Computed values

Hf1 S3 Se1 Ti1 [P3m1] by PBE+D3(BJ) (remark: doubtful) → electronic density of states near the Fermi level (within about 0.2 eV) 0.090 states/eV per atom
Mo6CuPt [Pm-3] by TPSS → electronic density of states near the Fermi level (within about 0.2 eV) 0.823 states/eV per atom
AlB2-type NbB2 [P6/mmm], -2.4% biaxial strain in the (0001) plane by DFT (PBEsol) → electronic density of states near the Fermi level (within about 0.2 eV) 0.346 states/eV per atom, Fermi velocity averaged over the Fermi surface 8.444 10⁵ m/s, strain-induced change in total energy 19.76 meV/atom, avg. in-plane stress (+ = tension) -14.22 GPa
Ta2NbCN2 [P-6m2] by optB88-vdW → electronic density of states near the Fermi level (within about 0.2 eV) 0.392 states/eV per atom
Pt1 Se1 Te1, 2D sheet, in-plane ε_xx = ε_yy = -0.5% by DFT-LDA → electronic density of states near the Fermi level (within about 0.2 eV) 0.307 states/eV per atom
Co2 Si2 Y1 [I4/mmm] by DFT (PBE) → electronic density of states near the Fermi level (within about 0.2 eV) 0.541 states/eV per atom
Ba1 Bi6 Sr1 [P4/mmm] by WC (remark: doubtful) → electronic density of states near the Fermi level (within about 0.2 eV) 0.548 states/eV per atom
L12 Pt3Sn [Pm-3m], at 2 GPa by DFT (PBE) → electronic density of states near the Fermi level (within about 0.2 eV) 0.296 states/eV per atom, Fermi velocity averaged over the Fermi surface 3.027 10⁵ m/s, free-carrier plasma energy averaged over all directions 2.264 eV, direction-averaged ρλ 31.78 10⁻¹⁶ Ω m²
C3 Ge1 Si4 [P3m1], pressure: 3 GPa by DFT-LDA → electronic density of states near the Fermi level (within about 0.2 eV) 0.228 states/eV per atom
As2 Cl2 Nb1 Sb1 [P-6m2] by DFT-LDA → electronic density of states near the Fermi level (within about 0.2 eV) 0.544 states/eV per atom
Hf1 N4 Nb1 Zr2 [R3m], [0001] axis strained by +1.5%, remaining dimensions unchanged by DFT (PBEsol) → electronic density of states near the Fermi level (within about 0.2 eV) 0.372 states/eV per atom, strain-induced change in total energy 3.371 meV/atom, uniaxial normal stress (compression negative) 6.511 GPa
Ge5 Sn1 [P3m1], pressure: 1.5 GPa by TPSS → electronic density of states near the Fermi level (within about 0.2 eV) 0.049 states/eV per atom
Ni3 Sb1 Sn3 [Cm] by revPBE → electronic density of states near the Fermi level (within about 0.2 eV) 0.456 states/eV per atom
B4 Fe3 Ni1 [Pm], +0.8% (010) biaxial strain by optB88-vdW → electronic density of states near the Fermi level (within about 0.2 eV) 0.582 states/eV per atom, near-E_F spin polarization -61.02 %, maximum local spin moment 1.009 Bohr magnetons
As2 Mg1 Tl2 [R-3m] by DFT (PBEsol) → electronic density of states near the Fermi level (within about 0.2 eV) 0.339 states/eV per atom
Hg1 Sn1 Zn2 [F-43m], pressure: 2 GPa by DFT (PBE) (remark: doubtful) → electronic density of states near the Fermi level (within about 0.2 eV) 0.362 states/eV per atom